DFT results

We ran HSE06 hybrid DFT on Ca2MnI6 (P-31m, trigonal) and found that its total magnetic moment per atom is 0.56 μ_B/atom. When Eu4Sb2O (I4/mmm) is calculated with DFT (PBEsol), the total magnetic moment per atom is 4.00 μ_B/atom. When GdOH (P4/nmm, tetragonal) is calculated with TASK, the total magnetic moment per atom is 2.33 μ_B/atom. We ran r2SCAN+rVV10 on Co2NiCu3Zn3Al3 (Cmm2, orthorhombic) and found that its total magnetic moment per atom is 0.18 μ_B/atom. We ran r2SCAN meta-GGA on MnCoZn4 (P4/mmm) (-2% uniaxial strain along [100]) and found that its total magnetic moment per atom is 0.87 μ_B/atom. When MgPt2Ni (C2/m, monoclinic) is calculated with PBEsol+SOC, the total magnetic moment per atom is 0.11 μ_B/atom. When Fe5W3 (R32, rhombohedral) is calculated with DFT (PBEsol), the total magnetic moment per atom is 0.77 μ_B/atom. We ran PBEsol+SOC on Ba3CoO6 (C2/m, monoclinic) and found that its total magnetic moment per atom is 0.30 μ_B/atom.